DFT results

[PBE] Li2NbTaSe6 (space group R-3, #148) (remark: doubtful: it includes the strain energy of another functional's geometry): heat of formation = -0.75 eV/atom